Computed values

| Compound | System | Functional | Remark | IR band intensity per simulation cell (electric field along the surface normal) [km/mol] |
|---|---|---|---|---|
| otherwise H-covered Ge(110) | band of the bend of SH bonded to Ge (one mode per cell) at the reacting site after the step H2S(g) → SH* + H* (at two bonded surface atoms (bare Ge and bare Ge)), 1.4 nm² cell | r²SCAN+rVV10 | not checked against measurements; the product may have lower forms | 0.3 |
| α-cristobalite SiO2(101) with 4.9 single silanols per nm² | band of the bend of CH bonded to two C and Hf (mixed with the C-C stretch of CH bonded to two C and Hf; the 3rd highest in wavenumber of 6 such; 4 modes per cell) at the reacting site before the step O-Hf(C5H5)2Cl* + H2O → O-Hf(C5H5)2(OH)* + HCl (earlier: HfCp2Cl2 binds at O-H and loses Cl as HCl), 1.6 nm² cell | PBEsol | not checked against measurements | 3.5 |
| bare Al(111) | band of the skeletal bend at CH bonded to two C (mixed with the skeletal bend at CH bonded to Al and two C; the lower in wavenumber of 2 such; one mode per cell) at the reacting site after the step RuCp2 → Ru(C5H5)* + C5H5*, 1.1 nm² cell | r²SCAN+rVV10 | not checked against measurements; the product may have lower forms | 0.1 |
| otherwise hydrogen-terminated Si(110) surface | band of the antisymmetric Ga-Cl stretch of Cl bonded to Ga (one mode per cell) at the reacting site after the step GaCl3(g) → GaCl2* + Cl* (at two bonded surface atoms (bare Si and bare Si)), 1.3 nm² surface cell | rev-vdW-DF2 | not checked against measurements; the product may have lower forms | 0.8 |
| amorphous InGaZnO4 with 6.9 OH per nm² | band of the bend of OH bonded to two Zn (mixed with the bend of OH bonded to Ga; the higher in wavenumber of 2 such; one mode per cell) at the reacting site after the step O-H* + O-ZnEt* → (O)2Zn* + C2H6 (earlier: ZnEt2 binds at O-H and loses Et as C2H6), 1.2 nm² cell | PBEsol | not checked against measurements; one small patch, and a learned potential made the glass; the product may have lower forms | 1.4 |
| bare Ru(0001) | band of the wag of CH2 bonded to C and two Ru (the lower in wavenumber of 2 such; one mode per cell) at the reacting site after the step Et* → CH2=CH2* + H* (earlier: Et is adsorbed alone), 1.0 nm² cell | r²SCAN+rVV10 | not checked against measurements; the product may have lower forms | 0.7 |
| β-Si<sub>3</sub>N<sub>4</sub>(0001) with 6.0 NH<sub>2</sub>/nm² and 6.0 NH/nm² | band of the wag of NH2 bonded to Si (mixed with the bend of NH bonded to two Si; one mode per cell) at the reacting site after the step Ru(dmbd)(CO)3 → Ru(dmbd)(CO)2* + CO (dmbd = 2,3-dimethylbutadiene), 1.5 nm² surface cell | rev-vdW-DF2 | not checked against measurements; the product may have lower forms; less sure, as it couples to atoms that were held | 8.2 |
| clean Cu(111) surface | band of the C-C stretch of CH3 bonded to C (mixed with the rock of CH3 bonded to C; skeletal bend at S bonded to C and two Cu; one mode per cell) at the reacting site after the step EtSH → SEt* + H* (EtSH dissociates at a bond to H), 0.9 nm² surface cell | r²SCAN+rVV10 | not checked against measurements; the product may have lower forms | 0.1 |
| OH-terminated monoclinic HfO<sub>2</sub>(001) (7.6 bridging OH nm⁻²) | band of the Mo-O stretch of O bonded to Mo (one mode per cell) at the reacting site after the step O-H* + O-MoO2Cl* → (O)2MoO2* + HCl (earlier: MoO2Cl2 binds at O-H and loses Cl as HCl), 1.1 nm² surface cell | PBEsol | not checked against measurements; the product may have lower forms | 100 |
| (110) face of GaAs whose topmost Ga atoms each carry one OH and whose topmost As atoms each carry one H | band of the Ga-O stretch of OH bonded to Ga (6 modes per cell), 1.4 nm² surface cell | rev-vdW-DF2 | not checked against measurements | 91 |
| bare (10-10) facet of GaN | band of the antisymmetric deformation of CH3 bonded to N (mixed with the umbrella of CH3 bonded to N; 17 modes per cell) at the reacting site after the step Hf(NMe2)4 → Hf(NMe2)3* + NMe2*, 1.0 nm² surface cell | rev-vdW-DF2 | not checked against measurements; the product may have lower forms | 18 |
| bare Ir(111) | band of the rock of CH3 bonded to C (mixed with the bend of CH bonded to two C and Ir; 3 modes per cell) at the reacting site after the step Pt(MeCp)Me3 → Pt(MeCp)Me2* + Me*, 1.0 nm² cell | r²SCAN+rVV10 | not checked against measurements; other bonds also changed, which the equation doesn't show; the product may have lower forms | 0.9 |
| bare Mo(110) | band of the in-plane vibration of H bonded to three Mo (mixed with the up-and-down vibration of H bonded to three Mo; the higher in wavenumber of 2 such; one mode per cell) at the reacting site after the step N2H4 → NHNH2* + H* (N2H4 dissociates at a bond to H), 1.1 nm² cell | rev-vdW-DF2 | not checked against measurements; the product may have lower forms | 0.3 |
| hydroxylated alpha-Al<sub>2</sub>O<sub>3</sub> (0001) carrying 15.3 × 10¹⁴ bridging OH/cm² | band of the bend of OH bonded to Mo (one mode per cell) at the reacting site after the step O-MoCl4* + H2O → O-MoCl3(OH)* + HCl (earlier: MoCl5 binds at O-H and loses Cl as HCl), 1.4 nm² surface cell | PBEsol | not checked against measurements; the product may have lower forms | 2.5 |
| (10-10) face of AlN whose topmost Al atoms each carry one OH and whose topmost N atoms each carry one H | band of the O-H stretch of hydrogen-bonded OH bonded to Al and Hf (one mode per cell) at the reacting site after the step O-H* + Hf(NMe2)4 → O-Hf(NMe2)3* + HNMe2, 0.9 nm² surface cell | PBEsol | not checked against measurements; the product may have lower forms | 0.0 |
| La<sub>2</sub>O<sub>3</sub>(0001) (hexagonal, hydroxylated, 10.0 OH/nm²) | band of the O-H stretch of weakly hydrogen-bonded OH bonded to three La (the lower in wavenumber of 2 such; one mode per cell), 1.2 nm² surface cell | rev-vdW-DF2 | not checked against measurements; one of several forms of this termination | 6.0 |